Simulation summary

vacancy-compensated Er-doped ZrO2 (monoclinic, P21/c) with 6.25% Er on cation sites and 1.56% vacancies on O sites, epitaxially strained to the (001) plane of the polar phase at -2% biaxial strain, in its own lowest-energy orientation, single Zr30Er2O63 SQS by r2SCAN (remark: not checked against measurements) → energy relative to the polar Pca21 film -28.0 meV per formula unit
antipolar o-HfO2 (Pbca) with 6.25% Ca cation substitution compensated by 3.12% vacancies on the O sublattice, epitaxially strained to the (111) plane of the polar phase at -2% biaxial strain, in its own lowest-energy orientation, single Hf30Ca2O62 SQS by r2SCAN (remark: not checked against measurements) → energy relative to the polar Pca21 film -24.7 meV per formula unit
Hf0.5Zr0.5O2 in the tetragonal P42/nmc structure with Ba replacing 6.25% of the cations, charge-balanced by vacancies on 3.12% of the O sites, epitaxially strained to the (001) plane of the polar phase at +2% biaxial strain, in its own lowest-energy orientation, single Hf15Zr15Ba2O62 SQS by HSE06 on r2SCAN+rVV10 geometries (remark: the same calculation in r2SCAN+rVV10 missed its lab check; the tetragonal cell is distorted, and is tetragonal only on average) → energy relative to the polar Pca21 film -0.3 meV per formula unit
antipolar o-Hf0.5Zr0.5O2 (Pbca) with 6.25% Ca cation substitution compensated by 3.12% vacancies on the O sublattice, epitaxially strained to the (001) plane of the polar phase at -2% biaxial strain, in its own lowest-energy orientation, single Hf15Zr15Ca2O62 SQS by r2SCAN+rVV10 (remark: not checked against measurements) → energy relative to the polar Pca21 film -49.6 meV per formula unit
Ce-doped tetragonal Hf0.5Zr0.5O2 (P42/nmc) with 12.5% of the cation sites substituted, epitaxially strained to the (111) plane of the polar phase at -2% biaxial strain, in its own lowest-energy orientation, single Hf14Zr14Ce4O64 SQS by HSE06 on r2SCAN+rVV10 geometries (remark: the same calculation in r2SCAN+rVV10 missed its lab check; the tetragonal cell is distorted, and is tetragonal only on average) → energy relative to the polar Pca21 film 7.0 meV per formula unit
polar orthorhombic (Pca21) Hf0.5Zr0.5O2 with Ba on 3.12% of the cation sites and compensating vacancies on 1.56% of the O sites, clamped to the polar phase's (001) plane at +1% biaxial strain, in its own lowest orientation, one quasi-random Zr16Hf15BaO63 cell by LDA (remark: not checked against measurements) → energy relative to the polar Pca21 film -5.4 meV per formula unit
non-polar orthorhombic (Pbcn) HfO2 with La on 6.25% of the cation sites and compensating vacancies on 1.56% of the O sites, clamped to the polar phase's (111) plane at +2% biaxial strain, in its own lowest orientation, one quasi-random Hf30La2O63 cell by HSE06 on r2SCAN+rVV10 geometries (remark: not checked against measurements) → energy relative to the polar Pca21 film 10.8 meV per formula unit
o-HfO2 (Pca2₁, polar) with 3.12% of O sites vacant and uncompensated, epitaxially constrained to the polar phase's 0% biaxially strained (111) plane, in its own most stable orientation, Hf32O62 cell by LDA (remark: not checked against measurements) → energy relative to the polar Pca21 film 0.0 meV per formula unit
vacancy-compensated Sr-doped HfO2 (monoclinic, P21/c) with 6.25% Sr on cation sites and 3.12% vacancies on O sites, epitaxially strained to the (001) plane of the polar phase at 0% biaxial strain, in its own lowest-energy orientation, single Hf30Sr2O62 SQS by LDA (remark: not checked against measurements) → energy relative to the polar Pca21 film -0.1 meV per formula unit
monoclinic (P21/c) Hf0.5Zr0.5O2 with Ti on 12.5% of the cation sites, clamped to the polar phase's (111) plane at 0% biaxial strain, in its own lowest orientation, one quasi-random Hf14Zr14Ti4O64 cell by r2SCAN (remark: not checked against measurements; the monoclinic phase is strongly distorted) → energy relative to the polar Pca21 film 3.3 meV per formula unit
polar orthorhombic (Pca21) HfO2 with Er on 6.25% of the cation sites and compensating vacancies on 1.56% of the O sites, clamped to the polar phase's (111) plane at +2% biaxial strain, in its own lowest orientation, one quasi-random Hf30Er2O63 cell by PBEsol (remark: not checked against measurements) → energy relative to the polar Pca21 film 0.0 meV per formula unit
polar orthorhombic (Pca21) Hf0.5Zr0.5O2 with Be on 3.12% of the cation sites and compensating vacancies on 1.56% of the O sites, clamped to the polar phase's (111) plane at +2% biaxial strain, in its own lowest orientation, one quasi-random Zr16Hf15BeO63 cell by HSE06 on r2SCAN+rVV10 geometries (remark: not checked against measurements) → energy relative to the polar Pca21 film 0.0 meV per formula unit